First-principles data

With r²SCAN, we obtain for the (001) surface of Ba5In2Bi in I4/mcm (ending in half a plane of Bi over 2 Ba) an outer atoms move out from slab middle (Bi) of -0.64 Å.
Calculations on TiMo$_{2}$AlC$_{2}$ MAX phase(10$\bar{1}$0) (terminated by 0.5 Al (out of TiAl), with Mo (out of MoC), C (out of MoC), TiAl$_{0.5}$ (out of TiAl) and MoC beneath) with r²SCAN yield a work function of 4.10 eV.
With HSE, we obtain for the (010) surface of Cs2Li2GeO4 in P-1 (ending in CsO over Li, from the bulk band edges) an electron affinity of -1.17 eV.
With r2SCAN+rVV10 with HSE06 band edges, we obtain for F on S's site in Ba3TiS5 in I4/mcm (site 4c at 0 0 0, in the growth that favours it most) a formation energy with Fermi level at valence band top (charge +1) of -0.95 eV and a formation energy with Fermi level at valence band top (charge 0) of 1.16 eV.